Computed values

compound & space group & method & remark & result \\
\hline
copper tin oxide (Cu₃SnO₅) & P1 & HSE06+D3 & - & highest magnetic moment on any atom 0.72 μ_B; volume magnetization μ0M 0.00 T; energy of the lowest non-ferromagnetic order relative to the ferromagnetic state -38 meV per magnetic atom \\
Sm-Co-Ga compound Sm₆Co₂Ga & Immm & r2SCAN & 4f moments left out & highest magnetic moment on any atom 1.07 μ_B; volume magnetization μ0M 0.00 T; abs(P(EF)) 0.00 %; energy of the lowest non-ferromagnetic order relative to the ferromagnetic state -24 meV per magnetic atom \\
tin niobium fluoride (SnNbF₆) & P1̄ & HSE06+D3 & the magnetic order is undecided & highest magnetic moment on any atom 0.48 μ_B; volume magnetization μ0M 0.09 T \\
Ca-Fe-In compound CaFeIn & Imma & r2SCAN & the magnetic order is undecided & highest magnetic moment on any atom 2.88 μ_B; volume magnetization μ0M 0.43 T; abs(P(EF)) 24 %; energy of the lowest non-ferromagnetic order relative to the ferromagnetic state 0.0 meV per magnetic atom \\